Computed values

Calculations on Rh dissolved in OsAl (Pm-3m, cubic) (rich limits set by the pure elements or spontaneous vacancies, ignoring other compounds) with PBEsol on r2SCAN geometries (remark: the same calculation in r2SCAN missed its lab check; this route is in doubt) yield an equilibrium activation energy of diffusion by Al vacancies, from its most stable site (Os-rich) of 8.59 eV and an equilibrium activation energy of diffusion by Al vacancies, from its most stable site (Al-rich) of 10.70 eV.

Calculations on Si dissolved in Ni2Al3 (P-3m1, trigonal) (rich limits set by the pure elements or spontaneous vacancies, ignoring other compounds) with RPBE on r2SCAN geometries (remark: the same calculation in r2SCAN missed its lab check) yield an equilibrium activation energy of diffusion by Al vacancies, from its most stable site (Ni-rich) of 2.68 eV and an equilibrium activation energy of diffusion by Al vacancies, from its most stable site (Al-rich) of 3.67 eV.

With optB86b-vdW on r2SCAN geometries, we obtain for K dissolved in NiAl (Pm-3m, cubic) (rich limits set by the pure elements or spontaneous vacancies, ignoring other compounds) (remark: the same calculation in r2SCAN missed its lab check) an equilibrium activation energy of diffusion by Al vacancies, from its most stable site (Ni-rich) of 2.20 eV and an equilibrium activation energy of diffusion by Al vacancies, from its most stable site (Al-rich) of 3.39 eV.

Calculations on Y dissolved in AuAl2 (Fm-3m, cubic) (rich limits set by the pure elements or spontaneous vacancies, ignoring other compounds) with RPBE on r2SCAN geometries (remark: the same calculation in r2SCAN missed its lab check; may not be converged with the cell's size; this route is in doubt) yield an equilibrium activation energy of diffusion by Al vacancies, from its most stable site (Au-rich) of 1.23 eV and an equilibrium activation energy of diffusion by Al vacancies, from its most stable site (Al-rich) of 1.86 eV.

Calculations on V dissolved in PtAl2 (Fm-3m, cubic) (rich limits set by the pure elements or spontaneous vacancies, ignoring other compounds) with r²SCAN (remark: this method missed its lab check) yield an equilibrium activation energy of diffusion by Al vacancies, from its most stable site (Pt-rich) of 2.10 eV and an equilibrium activation energy of diffusion by Al vacancies, from its most stable site (Al-rich) of 3.55 eV.